Simulation summary

According to r2SCAN+rVV10, Sr4Fe2Te4I5 in I4/m, no. 87 has a total magnetic moment per atom of 0.00 μB per atom.
According to DFT (r2SCAN), In2Bi in P6_3/mmc, no. 194 has a total magnetic moment per atom of 0.00 μB per atom.